Simulation summary

DFT-r2SCAN run on CdIn3Mg4 (space group P4/mmm, tetragonal) finished: enthalpy of formation = -0.13 eV/atom
SevenNet-l3i5 (machine-learned potential) run on SmOBr (space group R-3m, rhombohedral) (remark: without LO-TO splitting) finished: highest-frequency Γ mode without LO–TO splitting = 474 cm⁻¹
SevenNet-l3i5 (machine-learned potential) run on Mn4GaAl (space group Cmmm) (remark: doubtful: it relaxed to a cell whose proportions differ from the given one's by over 8%; without LO-TO splitting) finished: highest-frequency Γ mode without LO–TO splitting = 315 cm⁻¹
DFT (LDA) run on MnMgSe2 (space group P-4m2, tetragonal), (001) biaxial strain, ε∥ = +2%, ε⊥ = 0 (remark: doubtful) finished: electron effective mass = 2.29 m_e
DFT (LDA) run on PdSn3 (space group Cmce), -0.5% biaxial strain in the (001) plane finished: calculated bandgap energy = 0.00 eV
r²SCAN+SOC run on NpH2 (space group Fm-3m), +2.4% biaxial strain in the (001) plane, other dimensions held (remark: not the ground state) finished: calculated bandgap energy = 0.00 eV
PET-OMAD-S (machine-learned potential) run on In2MgP2 (space group P63/mmc, hexagonal) finished: lowest optical phonon frequency at Γ (imaginary shown as negative) = 33.77 cm⁻¹
MACE-MPA-0 (machine-learned potential) run on AlIrO4 (space group Pmmm, orthorhombic), Pmmm site ordering, fraction of unlike pairs = 50% finished: bulk elastic modulus = 186 GPa
EAM (force field) run on Co2TiZr (space group Fm-3m, cubic) finished: lowest optical phonon frequency at Γ (imaginary shown as negative) = 183.4 cm⁻¹
PBEsol+D3(BJ) run on SiCl4 (space group I-43m, cubic), at 2 gigapascals finished: calculated bandgap energy = 5.76 eV
SevenNet-l3i5 (machine-learned potential) run on MgNiCe (space group P-62m, hexagonal) finished: enthalpy of formation = -0.24 eV/atom
DFT-r2SCAN run on Ti4CuNi2Pt (space group P4mm, tetragonal) finished: crystallographic density Dx = 8.378 g/cm³, average nearest-neighbour interatomic distance = 2.618 Å, unit-cell parameter a = 2.883 Å, lattice constant c = 13.53 Å, average Ti-site bond length (first coordination sphere) = 2.805 Å
DFT (LDA) run on C4H3BrN2 (space group P21/c), at 3 GPa finished: calculated bandgap energy = 2.64 eV
DFT-r2SCAN run on TaZr2Hf3N6 (space group P3m1, trigonal) finished: mean density of states in a window of roughly ±0.4 eV centred on EF = 0.268 states/eV per atom, VRH shear modulus G = 170.5 GPa, Young's modulus (Voigt–Reuss–Hill average) = 425.6 GPa, elastic constant C11 = 549.9 GPa, elastic constant C12 = 153.7 GPa, elastic constant C13 = 139.6 GPa
DFT-HSE06 run on Ag5Se2Cl (space group C2/m, monoclinic), +1.6% (001) biaxial strain finished: calculated direct band gap = 2.223 eV, directionally averaged hole effective mass (harmonic mean) = 0.672 m_e, E(ε) − E(0) = 2.225 meV per atom, average of the two in-plane principal stresses (tension taken as positive) = 1.047 GPa
PET-OMat-S (machine-learned potential) run on Y4BiS3 (space group I4/mmm) finished: elastic constant C44 = 19.12 GPa, Poisson's ratio (Voigt–Reuss–Hill average) = 0.301, polycrystalline P-wave velocity = 4.672 km/s, speed of sound (shear waves, polycrystal) = 2.494 km/s, Debye temperature from elastic wave velocities = 287.5 K